## InAgSeO₅ [No. 15], neutral indium vacancy defect (v_{In}), supercell size: 32 atoms, reference: pure elements
r2SCAN meta-GGA results
formation energy E_f: 6.97 eV

## Ni₁₄MoGe [No. 123], neutral nickel vacancy defect (v_{Ni}) (site 2 of 5), supercell size: 32 atoms, reference: pure elements
r2SCAN meta-GGA results
remark: doubtful
formation energy E_f: 1.13 eV

## Bi₄Ag₃YBa₂ [No. 115], neutral bismuth-on-silver antisite defect (Bi_{Ag}) (4-fold site), supercell size: 30 atoms, reference: pure elements
GGA-PBEsol results
formation energy E_f: -0.22 eV

## NbTi₅C₃N₃ [No. 156], neutral nitrogen vacancy defect (v_{N}) (site 2 of 3), supercell size: 48 atoms, reference: pure elements
PET-MAD-S 1.6 (machine-learned potential) results
formation energy E_f: 2.32 eV

## IrMoSi [No. 62], neutral silicon vacancy defect (v_{Si}), supercell size: 24 atoms, reference: pure elements
DFT-LDA results
remark: doubtful: it includes the strain energy of another functional's geometry
formation energy E_f: 3.48 eV

## SnSi₂As₄ [No. 111], neutral interstitial silicon (Siᵢ), supercell size: 28 atoms, reference: pure elements
GGA-PBEsol results
formation energy E_f: 1.82 eV

## Ni₂La₃N₃P₂ [No. 139], neutral nitrogen vacancy defect (v_{N}) (next to 1 P), supercell size: 50 atoms, reference: pure elements
GGA-PBEsol results
formation energy E_f: 2.00 eV

## WNbTa₂Si₈ [No. 10], neutral niobium-on-tantalum antisite defect (Nb_{Ta}) (site 2 of 2), supercell size: 24 atoms, reference: pure elements
GGA-PBEsol results
formation energy E_f: -0.16 eV

## YSc2GaN4 [Pm], neutral N vacancy (next to 1 Ga, 1 Sc and 2 Y), 32-atom cell, from the pure elements
MACE-MPA-0 (machine-learned potential) results
formation energy E_f: 2.59 eV

## Zn₅AgCa₂ [No. 11], neutral interstitial silver (Agᵢ), supercell size: 32 atoms, reference: pure elements
r²SCAN+SOC results
formation energy E_f: 0.42 eV

## Mo₂W₂STe₇ [No. 156], neutral tellurium vacancy defect (v_{Te}) (site 3 of 7), supercell size: 36 atoms, reference: pure elements
HSE06 hybrid DFT results
remark: doubtful: it includes the strain energy of another functional's geometry
formation energy E_f: 2.75 eV

## InCu₂Pd [No. 123], neutral palladium-on-indium antisite defect (Pd_{In}), supercell size: 32 atoms, reference: pure elements
HSE06 hybrid DFT results
remark: doubtful: it includes the strain energy of another functional's geometry
formation energy E_f: -0.12 eV

## Pt₃Zr₂Si₄ [No. 14], neutral silicon-on-platinum antisite defect (Si_{Pt}) (7-fold site), supercell size: 36 atoms, reference: pure elements
r²SCAN+SOC results
remark: doubtful: it includes the strain energy of another functional's geometry
formation energy E_f: 2.23 eV

## Mg₆Ba₂Ge₃ [No. 157], neutral barium vacancy defect (v_{Ba}), supercell size: 33 atoms, reference: pure elements
r²SCAN+rVV10 results
formation energy E_f: 3.16 eV

## Hg₅MgSeTe₅ [No. 1], neutral mercury vacancy defect (v_{Hg}) (site 1 of 5), supercell size: 36 atoms, reference: pure elements
r2SCAN meta-GGA results
formation energy E_f: 1.73 eV

## CuTi₄Si₄ [No. 12], neutral silicon vacancy defect (v_{Si}) (9-fold site), supercell size: 27 atoms, reference: pure elements
GGA-PBEsol results
formation energy E_f: 3.14 eV

## NbFeF₆ [No. 225], neutral iron vacancy defect (v_{Fe}), supercell size: 32 atoms, reference: pure elements
MS-B86bl results
remark: doubtful: it includes the strain energy of another functional's geometry
formation energy E_f: -1.53 eV

## Pd₄YSb₂ [No. 136], neutral antimony vacancy defect (v_{Sb}), supercell size: 28 atoms, reference: pure elements
PET-OMAD-S (machine-learned potential) results
formation energy E_f: 1.86 eV

## AlGa₄InSb₆ [No. 6], neutral indium-on-gallium antisite defect (In_{Ga}) (site 1 of 4), supercell size: 24 atoms, reference: pure elements
HSE06 hybrid DFT results
remark: doubtful: it includes the strain energy of another functional's geometry
formation energy E_f: 0.14 eV

## BiSn₅Y₈ [No. 82], neutral yttrium vacancy defect (v_{Y}) (site 1 of 2), supercell size: 28 atoms, reference: pure elements
DFT-LDA results
remark: doubtful: it includes the strain energy of another functional's geometry
formation energy E_f: 2.55 eV

## W3MoSe4Te4 [P-6m2], neutral Se vacancy (next to 3 Mo), 48-atom cell, from the pure elements
mBEEF results
remark: doubtful: it includes the strain energy of another functional's geometry
formation energy E_f: 3.13 eV

## Zn₃Y₂Ge [No. 69], neutral yttrium vacancy defect (v_{Y}) (next to 4 Ge and 8 Zn), supercell size: 36 atoms, reference: pure elements
r²SCAN+rVV10 results
remark: doubtful: it includes the strain energy of another functional's geometry
formation energy E_f: 3.50 eV

## orthorhombic strontium digermanide, neutral germanium vacancy defect (v_{Ge}) (site 1 of 3), Ge-rich environment, 24 atoms per supercell
MACE-MPA-0+D3(BJ) (machine-learned potential) results
formation energy E_f: 1.05 eV

## Pd2Ni12Ge7 [P-6], neutral Ge vacancy (site 3 of 3), 42-atom cell, from the pure elements
PET-OMat-S (machine-learned potential) results
formation energy E_f: 2.25 eV

## CuBa₂Ge₃ [No. 69], neutral germanium vacancy defect (v_{Ge}) (site 1 of 2), supercell size: 24 atoms, reference: pure elements
r²SCAN+SOC results
formation energy E_f: 1.96 eV

## potassium germanium chloride [No. 2], neutral chlorine vacancy defect (v_{Cl}) (2-fold site), supercell size: 30 atoms, reference: pure elements
r2SCAN meta-GGA results
formation energy E_f: 3.12 eV

## Al₅In₃PAs₇ [No. 160], neutral aluminum-on-indium antisite defect (Al_{In}) (site 1 of 3), supercell size: 48 atoms, reference: pure elements
MACE-MPA-0 (machine-learned potential) results
formation energy E_f: -0.70 eV

## IrRhCo2 [I-4m2], neutral Co-on-Ir antisite, 36-atom cell, from the pure elements
PET-OMat-S (machine-learned potential) results
formation energy E_f: 0.18 eV

## ZnPdNbTi [No. 99], neutral titanium-on-palladium antisite defect (Ti_{Pd}), supercell size: 32 atoms, reference: pure elements
MACE-MPA-0 (machine-learned potential) results
formation energy E_f: 1.50 eV

## Ir₃MnLa₂P₄ [No. 115], neutral phosphorus vacancy defect (v_{P}) (site 1 of 3), supercell size: 30 atoms, reference: pure elements
r2SCAN meta-GGA results
remark: doubtful: the cells may be in different spin or electronic states, so their differences needn't come from the stated change
formation energy E_f: -0.19 eV

## ordered Hf₀.₅Ti₀.₅C [No. 129], neutral interstitial carbon (Cᵢ), supercell size: 32 atoms, reference: pure elements
OFR2 results
remark: doubtful: it includes the strain energy of another functional's geometry
formation energy E_f: 3.02 eV

## Ca3YAl8 [P3m1], neutral Al-on-Ca antisite (next to 12 Al, 1 Ca and 3 Y), 36-atom cell, from the pure elements
GGA-PBEsol results
formation energy E_f: 1.36 eV